formula; space group; case; functional; result
VBa2S4; No. 139; -; HSE06; calculated electronic band gap 0.00 eV
Sn2Ti5; No. 12; Sc-for-Ti substitution (site 1 of 3), 1 out of 20; MACE-MPA-0 (machine-learned potential); substitutional energy 0.10 eV
Ba2As; Fm-3m; neutral As vacancy, 24-atom cell, As-rich; PBEsol; E_f 3.52 eV
AlTi8 (001) surface; No. 139; t_film = 3.9 Å; PBEsol; surface energy 1.77 J m⁻²